Calculated properties

1. hexagonal Al5Rh in P-62m: MS1 calculated energy gap 0.00 eV
2. CaAgZnAl2 in Imm2: PET-MAD-S 1.6 (machine-learned potential) cell volume per atom 19.9 Å³ per atom
3. orthorhombic Ge2Pb3Si3 in Pmm2: WC (remark: doubtful: it includes the strain energy of another functional's geometry) formation energy per atom 0.30 eV atom⁻¹
4. B1 hafnium carbide: PBEsol+SOC cell volume per atom 12.2 Å³ per atom
5. tetragonal ordered CaCd0.5Zn0.5O2 in I-42m: DFT (PBEsol) lowest zone-center optical phonon frequency (negative if imaginary) 105.8 cm^-1
6. cubic Ag7Pt in Fm-3m: PET-OMAD-S (machine-learned potential) G_VRH 45.94 GPa, aggregate Young's modulus Y (VRH) 123.6 GPa, elastic tensor component C11 169.1 GPa, elastic tensor component C12 115.6 GPa, elastic tensor component C44 65.99 GPa, Poisson's ratio (Voigt–Reuss–Hill average) 0.346
7. monoclinic Al2As4Ba2Sr in C2/m: PET-OMAD-S (machine-learned potential) lowest zone-center optical phonon frequency (negative if imaginary) 56.59 cm^-1, direction-averaged lattice contribution to the thermal conductivity at 300 K 1.995 W/mK, directionally averaged lattice thermal conductivity at 300 K without isotope scattering 2.000 W/mK
8. cubic FeMnNbSn in F-43m: hybrid DFT (HSE06) elastic tensor component C44 145.5 GPa, Poisson's ratio (Voigt–Reuss–Hill average) 0.240, polycrystalline P-wave velocity 6.588 km s⁻¹, transverse sound velocity vt of the polycrystalline aggregate 3.854 km s⁻¹, Debye temperature from elastic wave velocities 527.6 K
9. MgNbI4 in R-3m: PBEsol+SOC density of states within about 0.2 eV of the Fermi energy 0.471 states/eV per atom
10. trigonal ordered Ge0.75Si0.25 in P3m1, biaxial ε∥ = +1%, (0001) plane: N12-SX calculated minimum direct energy gap 0.617 eV
11. cubic Co3Si in Pm-3m: LDA (VWN) calculated energy gap 0.00 eV; vs experiment: Co3Si (phase not stated): band gap 0 eV (metallic, no gap)
12. hexagonal CGaHfNb in P63mc: DFT (PBEsol) lowest zone-center optical phonon frequency (negative if imaginary) 64.66 cm^-1, phonon-induced electrical resistivity parallel to the basal plane at 300 K 22.71 μΩ-cm, c-axis electron-phonon resistivity at 300 K 19.47 μΩ-cm, λep 0.243, electronic mean free path ℓ at 300 K 10.91 nm
13. hexagonal BrF2Na in P63/mmc, constrained to the NaClF2 lattice: DFT (r2SCAN) (remark: without LO-TO splitting) highest Γ-point phonon frequency 550 cm^-1
14. monoclinic PtSSe3V in Pm: OFR2 (remark: doubtful: it includes the strain energy of another functional's geometry) formation energy per atom -0.60 eV atom⁻¹
15. V5Ge in Cmmm, at 10 GPa: DFT (LDA) density of states within about 0.2 eV of the Fermi energy 0.872 states/eV per atom
16. monoclinic Al5Cu in C2/m: EAM (force field) (remark: without LO-TO splitting) highest Γ-point phonon frequency 311 cm^-1
17. tetragonal Ag4Au in I4/m, under 10 GPa: DFT (LDA) cell volume per atom 15.3 Å³ per atom
18. tetragonal ordered MgS0.5Se0.5 in P-4m2, biaxial ε∥ = +0.5%, (100) plane: hybrid DFT (HSE06) calculated energy gap 3.80 eV
19. ZrMoCN in P-6: MACE-MPA-0 (machine-learned potential) G_VRH 61.77 GPa, aggregate Young's modulus Y (VRH) 169.9 GPa, elastic tensor component C11 270.8 GPa, elastic tensor component C12 195.7 GPa, elastic tensor component C13 182.9 GPa, elastic tensor component C33 409.3 GPa
20. paratellurite (tellurium dioxide), +2.4% [100] uniaxial strain, lateral dimensions fixed: HSE12s+SOC calculated energy gap 4.13 eV; vs experiment: unstrained TeO2 (α, P41212): optical gap 3.75 eV
21. 15R-silicon carbide, biaxial ε∥ = +0.8%, (11-20) plane: non-SCC DFTB (tight binding) lowest zone-center optical phonon frequency (negative if imaginary) 168.8 cm^-1
22. orthorhombic Pd2Pt2Zn in Immm: DFT (PBEsol) bulk elastic modulus 219 GPa
23. cubic AlZn3 in Pm-3m: rSCAN density of states within about 0.2 eV of the Fermi energy 0.284 states/eV per atom, average vF 14.04 10⁵ m/s
24. tetragonal FeNbPdPt in I-4m2: PET-OMat-S (machine-learned potential) (remark: without LO-TO splitting) highest Γ-point phonon frequency 184 cm^-1